{"compound": "ZrTa3Si4", "space_group": "Pmm2", "method": "DFT-PBE", "mean atomic volume [A^3/atom]": 16.5}
{"compound": "MgAg2La", "space_group": "Fm-3m", "method": "vdW-DF-C09", "density of electronic states g(E) within roughly 0.2 eV on either side of the Fermi level [states/eV per atom]": 0.874, "average Fermi velocity [10⁵ m/s]": 4.162}
{"compound": "GeBiSb3Te7", "space_group": "P3m1", "system": "-1.6% strain applied along the [1-100] axis", "method": "rev-vdW-DF2", "strain averaged over the two transverse directions [%]": 0.527}
{"compound": "In2Ga2N3As", "space_group": "P3m1", "method": "r2SCAN+D3(BJ)", "remark": "doubtful: the k-mesh, or the interpolation on it, may be too coarse", "density of electronic states g(E) within roughly 0.2 eV on either side of the Fermi level [states/eV per atom]": 0.151}